Ga2TeS (space group R-3m, #166) by PET-OMAD-S (machine-learned potential) => shear modulus (Hill average) 18.21 GPa, Young's modulus (Hill average) 49.65 GPa, elastic constant C11 86.88 GPa, elastic constant C12 51.27 GPa, elastic constant C13 45.11 GPa, elastic constant C33 87.44 GPa